Relaxed structures from a DFT study of Li on Zn's site next to Li on Zn's site in InGaZnO4 (P2/m)

They can include metastable forms and reference structures, such as a clean host or a free molecule. Learned potentials proposed many of the starting structures, and made any amorphous part.

A periodic cell (Ga24In24Li2O96Zn22, charge -2), relaxed in HSE06:
168
Lattice="-6.6269 -7.6318 8.5523 -6.6422 7.5823 -8.6074 -3.3892 -9.5682 -8.6349" pbc="T T T"
O -9.966 -1.941 -14.846
O -13.362 -5.819 -12.823
O -6.683 -5.798 -12.818
O -8.338 -2.913 -12.825
O -10.007 -0.032 -12.815
O -10.016 -5.794 -12.723
O -11.675 -2.924 -12.718
O -8.299 2.828 -12.657
In -8.355 -4.822 -11.78
In -9.999 -1.972 -11.779
In -11.675 -4.841 -11.736
In -6.701 -1.97 -11.708
In -8.341 0.897 -11.687
O -11.701 -6.754 -10.71
O -6.721 -3.889 -10.695
O -8.373 -1.026 -10.697
O -8.363 -6.721 -10.59
O -10.005 -3.877 -10.607
Zn -5.015 -6.75 -8.68
Zn -11.678 -6.745 -8.723
Ga -8.366 -6.734 -8.652
Ga -10.017 -3.882 -8.673
Zn -6.69 -3.871 -8.716
Zn -8.342 -1.013 -8.717
Ga -13.389 -9.637 -8.633
Ga -15.014 -6.781 -8.634
Ga -5.039 -1.003 -8.601
Ga -6.69 1.874 -8.592
Ga -8.313 4.717 -8.583
O -13.384 -7.731 -8.442
O -6.766 -7.711 -8.422
O -8.411 -4.853 -8.427
O -10.055 -2.007 -8.433
O -6.747 3.719 -8.363
O -9.961 -7.655 -8.333
O -11.606 -4.803 -8.338
O -4.988 -4.783 -8.293
O -6.637 -1.933 -8.301
O -8.284 0.914 -8.294
O -13.346 -9.612 -6.451
O -15.005 -6.759 -6.466
O -8.393 -6.735 -6.455
O -10.04 -3.886 -6.456
O -11.688 -1.044 -6.473
O -6.763 -9.587 -6.439
O -9.948 -9.542 -6.358
O -11.588 -6.69 -6.369
O -3.404 -3.868 -6.43
O -13.239 -3.842 -6.378
O -5.054 -1.027 -6.438
O -6.703 1.813 -6.42
O -8.363 4.685 -6.39
Ga -14.984 -10.555 -6.335
O -4.981 -6.666 -6.323
O -6.621 -3.821 -6.332
O -8.269 -0.977 -6.333
O -9.92 1.876 -6.335
Ga -8.343 -10.524 -6.159
Ga -9.983 -7.665 -6.16
Ga -3.35 -7.659 -6.203
Ga -11.629 -4.813 -6.152
O -4.922 4.76 -6.217
Zn -11.667 -10.544 -6.1
Zn -5.022 -10.508 -6.149
Zn -13.309 -7.69 -6.103
Zn -6.689 -7.658 -6.072
Zn -8.342 -4.804 -6.061
Ga -5.007 -4.794 -6.137
Ga -6.657 -1.942 -6.136
Ga -8.304 0.907 -6.137
Zn -4.993 0.917 -6.051
Zn -6.625 3.782 -6.124
Zn -9.99 -1.959 -6.045
Zn -3.342 -1.932 -6.033
O -8.359 -10.539 -4.211
O -9.997 -7.676 -4.214
O -11.647 -4.831 -4.216
O -5.013 -4.783 -4.189
O -13.302 -1.973 -4.214
O -6.658 -1.941 -4.191
O -8.312 0.905 -4.193
O -9.987 -13.412 -4.096
O -11.625 -10.536 -4.107
O -13.28 -7.666 -4.112
O -6.666 -7.641 -4.08
O -8.319 -4.784 -4.071
O -9.961 -1.93 -4.066
O -3.309 -1.906 -4.052
O -11.595 0.895 -4.063
O -4.966 0.93 -4.064
In -11.671 -12.463 -3.131
In -8.354 -12.447 -3.093
In -10.001 -9.584 -3.095
In -6.679 -9.572 -3.1
In -11.651 -6.725 -3.094
In -8.335 -6.709 -3.082
In -5.007 -6.7 -3.086
In -13.282 -3.861 -3.055
In -6.666 -3.844 -3.069
In -3.337 -3.827 -3.058
In -8.315 -0.992 -3.068
In -4.989 -0.977 -3.058
In -9.96 1.853 -3.064
In -6.641 1.879 -3.081
In -3.32 1.889 -3.062
In -10 -3.845 -3.047
In -11.643 -1.017 -2.986
In -1.659 -0.96 -3.003
O -11.701 -14.366 -2.112
O -6.706 -11.493 -2.1
O -8.355 -8.636 -2.093
O -10.006 -5.787 -2.084
O -3.371 -5.745 -2.065
O -11.653 -2.939 -2.073
O -5.019 -2.894 -2.063
O -6.665 -0.038 -2.071
O -8.35 -14.34 -1.972
O -10.004 -11.494 -1.982
O -11.656 -8.638 -1.989
O -5.005 -8.611 -1.982
O -13.308 -5.789 -1.985
O -6.66 -5.751 -1.961
O -8.303 -2.895 -1.952
O -1.694 -2.877 -1.926
O -9.941 -0.035 -1.947
O -3.338 -0.011 -1.932
Zn -6.678 -11.475 -0.112
Zn -8.329 -8.614 -0.102
Zn -9.993 -5.722 -0.094
Zn -3.342 -5.734 -0.077
Li -11.633 -2.865 -0.118
Zn -4.989 -2.882 -0.072
Li -13.242 -0.081 -0.117
Zn -6.643 -0.029 -0.081
Ga -10.011 -11.498 -0.041
Ga -5.022 -8.616 -0.038
Ga -6.673 -5.757 -0.013
Ga -8.337 -2.903 -0.003
Ga -3.316 -0.036 0.015
O -8.397 -12.461 0.162
O -10.052 -9.611 0.154
O -11.705 -6.756 0.156
O -5.062 -6.736 0.171
O -6.706 -3.877 0.186
O -8.348 -1.018 0.191
O -1.749 -1.011 0.247
O -9.955 -15.26 0.3
O -6.619 -9.535 0.263
O -8.274 -6.677 0.276
O -9.909 -3.818 0.322
O -3.289 -3.803 0.325
O -11.555 -0.962 0.328
O -4.937 -0.944 0.315
O -6.687 -5.78 2.143
O -8.25 -8.578 2.226
O -9.904 -5.735 2.244
O -8.316 -2.909 2.17
O -4.923 -2.839 2.28
Ga -9.948 -3.826 2.375
Zn -8.316 -12.415 2.518
Ga -6.638 -9.546 2.47
Ga -8.293 -6.693 2.452
Ga -3.308 -3.817 2.471
Zn -4.988 -6.701 2.57
Zn -6.633 -3.842 2.553
O -8.302 -6.7 4.386
In -6.629 -5.764 5.567
O -6.671 -7.649 6.537
